Ca2Ir4LiSi3 (calcium iridium lithium silicide) [P-4m2, No. 115] by SevenNet-l3i5 (machine-learned potential) => VRH shear modulus G 44.01 GPa, E_VRH 120.4 GPa, C11 213.5 GPa, C12 122.5 GPa, C13 122.2 GPa, C33 203.7 GPa
Mg6S2SeTe3 [P3m1] by DFT-r2SCAN => effective mass of electrons 0.26 m_e
PbMn2S6 (lead manganese sulfide) [P-31m, No. 162] by DFT-HSE06 (remark: not the ground state) => theoretical electronic band gap 0.00 eV
B2 CoFe [Pm-3m], +1.6% uniaxial strain along [001], other dimensions held by PET-OMat-S (machine-learned potential) => strain energy Es 2.054 meV atom⁻¹, uniaxial stress (tension positive) 3.583 GPa